DFT results

BeHg3TeS3 in No. 160 by SevenNet-0 (machine-learned potential) => bulk modulus 42 GPa
InAl4P3Sb2(11-20) in No. 160, 6.2-Å-thick slab by DFT-PBEsol => surface energy 0.7 J/m2